{"formula": "α-cristobalite SiO2(101) surface with 4.9 Si-H groups per nm²", "case": "reaction Si-H* + aniline → Si-NHPh* + H2, 10 Pa gas pressure, 1.63 nm² cell", "xc": "transition-state theory on optB88-vdW//r²SCAN+rVV10", "remark": "not checked against measurements", "base-10 logarithm of the product desorption rate constant in s⁻¹ at 250 °C": 11.8}
{"formula": "amorphous Si3N4 with 4.3 NH2 and 4.3 NH per 100 Å² of surface", "case": "reaction N-H* + SiMe2(NMe2)2 → N-SiMe2(NMe2)* + HNMe2 (SiMe2(NMe2)2 = bis(dimethylamino)dimethylsilane), 10 Pa gas pressure, 1.16 nm² cell", "xc": "transition-state theory on ωB97M-V//r²SCAN+rVV10", "remark": "not checked against measurements; its edge-sharing tetrahedra may be unusually reactive; one patch of a glass that a learned potential made; the slab has a lower form", "base-10 logarithm of the product desorption rate constant in s⁻¹ at 250 °C": 12.9}
{"formula": "H/Si(110) (1 H on each first-layer Si)", "case": "reaction Si-H* + SiH4 → Si-SiH3* + H2, 10 Pa gas pressure, 1.25 nm² cell", "xc": "transition-state theory on optB88-vdW//r²SCAN+rVV10", "remark": "not checked against measurements", "base-10 logarithm of the product desorption rate constant in s⁻¹ at 250 °C": 11.6}
{"formula": "amorphous Al2O3 with 7.2 OH per nm²", "case": "reaction O-H* + MoOF4 → O-MoOF3* + HF at a full inhibitor layer of (dimethylamino)trimethylsilane (bound by SiMe3(NMe2) + H* → SiC3H9* + C2H7N; 2.7 per nm²), less one molecule per cell,, 1.11 nm² cell, gas at 10 Pa", "xc": "transition-state theory on r²SCAN+rVV10", "remark": "not checked against measurements; one patch of a glass that a learned potential made; the slab has a lower form; with estimated vibrations", "base-10 logarithm of the product desorption rate constant in s⁻¹ at 400 °C": 6.9, "lg of the reactive collision probability at the surface at 400 °C": 0.0}
{"formula": "amorphous TiO2 surface bearing 4.1 OH groups per nm²", "case": "reaction O-H* + Ru(EtCp)2 → O-Ru(EtCp)* + EtCpH (Ru(EtCp)2 = bis(ethylcyclopentadienyl)ruthenium) at a full inhibitor layer of trimethoxy(propyl)silane (bound by Si(nPr)(OMe)3 + H* → SiC5H13O2* + CH4O; 2.0 per nm²), less one molecule per cell,, 10 Pa gas pressure, 1.46 nm² cell", "xc": "transition-state theory on r²SCAN+rVV10", "remark": "not checked against measurements; one patch of a glass that a learned potential made; with estimated vibrations", "base-10 logarithm of the product desorption rate constant in s⁻¹ at 250 °C": 2.5, "log₁₀ of the forward reaction rate per surface site (s⁻¹) at 250 °C, back reaction ignored": -9.8}